Calculated properties

TM run on Rh₈Co (space group I4/mmm, no. 139) (remark: doubtful: the run may have ended in a false, metastable or unconverged electronic or spin state) finished: electronic density of states near the Fermi level (within about 0.2 eV) = 1.381 states/eV per atom
DFT (PBEsol) run on SrAg₄Sn (space group F4̄3m, no. 216) finished: V/N = 20.7 Å3/atom
DFT (PBEsol) run on RbSc₅Te₈ (space group C2/m, no. 12), uniaxially strained by +2% along [100] finished: elastic strain energy = 1.507 meV per atom, tension-positive uniaxial stress = 0.823 GPa
DFT (PBEsol) run on Zr₂Cr₂CN₃ (space group Imm2, no. 44), ferromagnetic configuration finished: enthalpy of formation = -0.87 eV atom⁻¹
SCAN run on PtP (space group R3̄m, no. 166), biaxially strained by -4.5% in the (0001) plane, cell otherwise fixed finished: theoretical VBM–CBM gap = 0.00 eV
HSE06 hybrid DFT run on NbMnPtAl (space group F4̄3m, no. 216) finished: enthalpy of formation = -0.38 eV atom⁻¹
rev-vdW-DF2 run on ordered GaTe₀.₅Se₀.₅ (space group P3̄m1, no. 164), at 2 GPa finished: V/N = 26.2 Å3/atom
vdW-DF3-opt1 run on vanadium aluminum carbide MAX phase (space group P6₃/mmc, no. 194), +1.5% isotropic strain within the (101̄0) plane finished: electronic density of states near the Fermi level (within about 0.2 eV) = 0.585 states/eV per atom